{"compound": "Si_Rh in RhAl(110) (Al/Rh-terminated, site depth 4.3 Å)", "method": "r2SCAN+rVV10 on rescaled rev-vdW-DF2 geometries", "remark": "the same calculation in rev-vdW-DF2 missed its lab check on pure metals", "E_f(Si_Rh) with respect to solid Si and Rh [eV]": 3.75}